Calculated properties

HSE06 on r2SCAN geometries predicts that a Ga atom (bonded to 4 O; 2.66 Å from the defect) at an O vacancy holding two H (charge 0; as two H on metals; the missing O was bonded to 3 Ga; nearest metals Ga at 1.9 Å, Ga at 1.9 Å, Ga at 2.1 Å, Ga at 3.1 Å and Ga at 3.6 Å) in a-InGaO (In:Ga = 1:5) (remark: such values missed their lab check; a learned potential made the glass) has a quadrupole coupling C_Q of ⁷¹Ga of -16.1 MHz.